Computed values

* Br₄RaSr [R-3m], V_Br⁰ defect (10-fold site), 24-atom simulation cell: r²SCAN mean outward shift of the defect site's first shell of neighbours -0.061 Å, largest shift of a host atom 0.258 Å
* CuMgO₂ [Cmme], V_O⁰ defect (6-fold site), 32-atom simulation cell: r²SCAN mean outward shift of the defect site's first shell of neighbours 0.026 Å, largest shift of a host atom 0.125 Å
* Y3Pt2Ni [P21/m], neutral Pt-on-Ni antisite, 24-atom cell: r²SCAN mean outward shift of the defect site's first shell of neighbours 0.028 Å, largest shift of a host atom 0.082 Å
* N₃Sr₃V [Cmcm], Vac_Sr⁰ defect (site 1 of 2), 28-atom simulation cell: r²SCAN mean outward shift of the defect site's first shell of neighbours 0.148 Å, largest shift of a host atom 0.231 Å
* Al₄Ba₂GeSi₃ [P-4m2], V_Si⁰ defect (5-fold site), 30-atom simulation cell: r²SCAN mean outward shift of the defect site's first shell of neighbours -0.220 Å, largest shift of a host atom 0.252 Å
* GdO₄Pd₂ [I4₁/a], V_Gd⁰ defect, 28-atom simulation cell: PBEsol mean outward shift of the defect site's first shell of neighbours 0.175 Å, largest shift of a host atom 0.217 Å
* Br₄I₂PdRb₂ [I4/mmm], V_Br⁰ defect, 36-atom simulation cell: r²SCAN mean outward shift of the defect site's first shell of neighbours 0.088 Å, largest shift of a host atom 0.781 Å
* As₃GeRh₆Sr [P-6m2], Ge_As⁰ defect, 33-atom simulation cell: r²SCAN mean outward shift of the defect site's first shell of neighbours 0.008 Å, largest shift of a host atom 0.027 Å
* Sc2VRh5B2 [P4/mbm], neutral Sc-on-Rh antisite (14-fold site), 40-atom cell: r²SCAN (remark: doubtful: a label or description may not fit the structure that was computed) mean outward shift of the defect site's first shell of neighbours 0.073 Å
* SrMgCu2Si2 [P-3m1], neutral Cu-on-Mg antisite, 24-atom cell: r²SCAN mean outward shift of the defect site's first shell of neighbours -0.051 Å, largest shift of a host atom 0.074 Å
* MnPPd [P4/nmm], V_Mn⁰ defect, 24-atom simulation cell: r²SCAN mean outward shift of the defect site's first shell of neighbours -0.042 Å, largest shift of a host atom 0.075 Å
* F₂K₃NaO₆P₂ [P-3m1], Na_K⁰ defect (20-fold site), 28-atom simulation cell: r²SCAN mean outward shift of the defect site's first shell of neighbours -0.038 Å, largest shift of a host atom 0.675 Å
* MgRh3Zn2O8 [R-3m], neutral O vacancy (next to 1 Mg, 2 Rh and 1 Zn), 28-atom cell: r²SCAN mean outward shift of the defect site's first shell of neighbours 0.013 Å, largest shift of a host atom 0.106 Å
* Ge₂Se₁₀Sn₃ [P-1], V_Se⁰ defect (site 4 of 5), 30-atom simulation cell: r2SCAN+D3(BJ) mean outward shift of the defect site's first shell of neighbours 0.193 Å, largest shift of a host atom 0.296 Å
* LiTlSSe [I212121], neutral S-on-Se antisite, 32-atom cell: HSE06 mean outward shift of the defect site's first shell of neighbours -0.090 Å, largest shift of a host atom 0.150 Å
* CNbSnTi [P-3m1], Nb_Ti⁰ defect, 32-atom simulation cell: r²SCAN mean outward shift of the defect site's first shell of neighbours 0.024 Å, largest shift of a host atom 0.024 Å
* Al₄BaSr [F-43m], Sr_Ba⁰ defect, 24-atom simulation cell: r²SCAN mean outward shift of the defect site's first shell of neighbours -0.028 Å, largest shift of a host atom 0.046 Å
* Au₄SnSr [F-43m], Au_Sn⁰ defect, 24-atom simulation cell: r²SCAN mean outward shift of the defect site's first shell of neighbours -0.012 Å, largest shift of a host atom 0.085 Å
* AlInPSb [P3m1], P_Sb⁰ defect, 36-atom simulation cell: r²SCAN mean outward shift of the defect site's first shell of neighbours -0.198 Å, largest shift of a host atom 0.224 Å
* Fe₂SnTa [Fm-3m], V_Fe⁰ defect, 32-atom simulation cell: r²SCAN (remark: not the ground state) mean outward shift of the defect site's first shell of neighbours -0.037 Å, largest shift of a host atom 0.086 Å
* L12-ordered AgCu₃, Ag_Cu⁰ defect, 32-atom simulation cell: r²SCAN mean outward shift of the defect site's first shell of neighbours 0.054 Å, largest shift of a host atom 0.060 Å
* AlMnS₄Sc [Imma], Sc_Mn⁰ defect, 28-atom simulation cell: r²SCAN mean outward shift of the defect site's first shell of neighbours 0.006 Å, largest shift of a host atom 0.050 Å
* BaCs₂S₄Th [P2/m], S_Th⁰ defect, 32-atom simulation cell: r²SCAN mean outward shift of the defect site's first shell of neighbours 0.179 Å, largest shift of a host atom 0.874 Å
* Hf2NiAl3 [R-3m], neutral Hf vacancy, 24-atom cell: r²SCAN mean outward shift of the defect site's first shell of neighbours -0.007 Å, largest shift of a host atom 0.172 Å
* HfRhScZn [F-43m], V_Rh⁰ defect, 32-atom simulation cell: r²SCAN mean outward shift of the defect site's first shell of neighbours -0.038 Å, largest shift of a host atom 0.062 Å
* PtPd5 [C2/m], neutral Pd vacancy (site 3 of 3), 36-atom cell: r²SCAN mean outward shift of the defect site's first shell of neighbours -0.055 Å, largest shift of a host atom 0.072 Å
* Lu₄O₉Sr₃ [R3], Lu_Sr⁰ defect (site 1 of 3), 32-atom simulation cell: r²SCAN mean outward shift of the defect site's first shell of neighbours -0.242 Å, largest shift of a host atom 0.432 Å
* AsGa₂In₂P₃ [P1], In_Ga⁰ defect (site 4 of 4), 32-atom simulation cell: r²SCAN mean outward shift of the defect site's first shell of neighbours 0.120 Å, largest shift of a host atom 0.123 Å
* InPdPtY [P-3m1], Y_In⁰ defect (next to 6 Pd), 32-atom simulation cell: r²SCAN mean outward shift of the defect site's first shell of neighbours 0.027 Å, largest shift of a host atom 0.065 Å
* CoGeMnTi [F-43m], Ge_Co⁰ defect, 32-atom simulation cell: r²SCAN mean outward shift of the defect site's first shell of neighbours 0.069 Å, largest shift of a host atom 0.109 Å
* Al₂Fe₂Ir₂TiZr [P-4m2], Ir_Al⁰ defect (site 1 of 2), 32-atom simulation cell: r²SCAN (remark: doubtful) mean outward shift of the defect site's first shell of neighbours 0.033 Å, largest shift of a host atom 0.074 Å
* S₂Zr [C2/m], V_Zr⁰ defect (site 1 of 2), 36-atom simulation cell: r²SCAN mean outward shift of the defect site's first shell of neighbours 0.290 Å, largest shift of a host atom 0.981 Å